Task: estimate the DFT-PBEsol result for ordered MgSn0.5Ge0.5O3 (R3).
Answer: calculated band gap 2.90 eV

Task: estimate the PET-OMat-S (machine-learned potential) result for Fe6PtNi (P4/mmm) (+2% biaxial strain in the (001) plane) (remark: doubtful: it relaxed to a cell whose proportions differ from the given one's by over 8%).
Answer: volume 12.3 Å³/atom

Task: estimate the SevenNet-0 (machine-learned potential) result for ThZr2O6 (P-31m).
Answer: shear modulus (Hill average) 57.85 GPa, Young's modulus (Hill average) 154.3 GPa, highest zone-centre vibration of the computed cell 639.9 cm⁻¹, Poisson's ratio (Hill average) 0.334, longitudinal speed of sound in a polycrystal 5.996 km/s and transverse speed of sound in a polycrystal 2.997 km/s

Q: What does DFT-PBEsol give for ZnCdGaAl3O8 (R3m) (-0.75% biaxial strain in the (0001) plane)?
A: The hole mass (harmonic mean over directions) is 0.946 m_e, the energy relative to the unstrained cell is 1.272 meV/atom and the mean in-plane stress, positive in tension is -2.670 GPa.

Q: What does r2SCAN+rVV10 give for WReS6 (P4/m)?
A: The calculated band gap is 0.00 eV.

Task: estimate the DFT-r2SCAN result for Ba3SrTe4 (Pm-3m).
Answer: volume 42.6 Å³/atom

Task: estimate the DFT-r2SCAN result for IrRhAl2 (P4/mmm).
Answer: lattice constant a 2.984 Å, lattice constant c 5.977 Å, density 10.89 g/cm³, mean distance to the nearest neighbour 2.581 Å, shortest distance from Ir to its first shell of neighbours 2.595 Å and longest distance from Ir to its first shell of neighbours 2.595 Å

Task: estimate the DFT-PBE result for ordered NaTa0.5Nb0.5O3 (R3) (+1% uniaxial strain along [0001], other dimensions held).
Answer: mean distance to the nearest neighbour 2.026 Å, shortest distance from O to its first shell of neighbours 1.913 Å and longest distance from O to its first shell of neighbours 2.108 Å

Q: What does DFT-PBEsol give for titanium orthosilicate (TiSiO4) (P321) (remark: doubtful)?
A: The lattice constant a is 5.323 Å, the lattice constant c is 9.283 Å and the mean distance from the Ti site to its 4 nearest neighbours is 1.805 Å.

Task: estimate the CHGNet 0.3.0 (machine-learned potential) result for SiPbN2F2 (Cmmm) (at 2.5 GPa).
Answer: volume 12.1 Å³/atom

Task: estimate the DFT-PBE result for alpha-GaPO4 (P3121) (-1.2% biaxial strain in the (0001) plane) (remark: doubtful).
Answer: hole mass (harmonic mean over directions) 8.297 m_e

Task: estimate the DFT-PBE result for Ge2BiSbTe5 (Cm) (+2% biaxial strain in the (010) plane).
Answer: volume 34.3 Å³/atom

Task: estimate the LAK result for TaMoO4 (P2_1/c) (remark: doubtful: it includes the strain energy of another functional's geometry).
Answer: formation energy -2.53 eV/atom

Q: What does vdW-DF-cx give for chromium sulfur bromide (CrSBr) (Pmmn)?
A: The lowest optical phonon at the zone centre (negative if imaginary) is 70.88 cm⁻¹.

Task: estimate the DFT-r2SCAN result for WTiSi2 (Pmc2_1) (-0.75% uniaxial strain along [010]).
Answer: lattice constant a 3.919 Å, lattice constant b 4.794 Å, lattice constant c 6.069 Å, density 8.386 g/cm³, mean distance to the nearest neighbour 2.474 Å and shortest distance from W to its first shell of neighbours 2.502 Å

Task: estimate the DFT-r2SCAN result for WTiO4 (Pmn21).
Answer: lattice constant a 2.856 Å, lattice constant b 9.551 Å, lattice constant c 4.778 Å, density 7.537 g/cm³, mean distance to the nearest neighbour 1.943 Å and shortest distance from Ti to its first shell of neighbours 1.897 Å

Task: estimate the DFT-PBE result for scandium aluminate (ScAlO3) (R-3) (R3 order with 64% unlike pairs) (remark: doubtful).
Answer: hole mass (harmonic mean over directions) 1.206 m_e

Task: estimate the DFT-PBEsol result for ordered Mg0.5Zn0.5Te (P3m1).
Answer: lowest optical phonon at the zone centre (negative if imaginary) 35.06 cm⁻¹

Q: What does DFT-PBEsol give for PtRhCo2 (R-3m)?
A: The density of states within about 0.2 eV of the Fermi level is 1.279 states/eV per atom, the mean Fermi velocity is 3.311 10⁵ m/s, the spin polarisation near the Fermi level is -39.88 % and the largest spin moment on one atom is 1.851 μB.

Task: estimate the rev-vdW-DF2 result for CuFeSeTe (Pmm2).
Answer: density of states within about 0.2 eV of the Fermi level 0.830 states/eV per atom, mean Fermi velocity 2.525 10⁵ m/s, spin polarisation near the Fermi level -23.99 % and largest spin moment on one atom 2.551 μB

Q: What does BLYP give for a 2D sheet of Si3H (+1% biaxial strain in its plane)?
A: The electron affinity is 3.46 eV.

Q: What does AM05 give for NiHfO3 (R-3)?
A: The largest spin moment on one atom is 1.551 μB.

Q: What does DFT-r2SCAN give for Sc2InAl3Mg3O12 (Cm) (remark: doubtful)?
A: The hole mass (harmonic mean over directions) is 2.378 m_e.

Task: estimate the DFT (LDA) result for ordered Ge0.5Sn2.5N4 (I-4).
Answer: volume 13.7 Å³/atom